Simulation summary

Within LDA, TiPt₅P [P4/mmm, tetragonal] is found to have a N(E) within ~0.2 eV of EF of 0.621 states/eV per atom.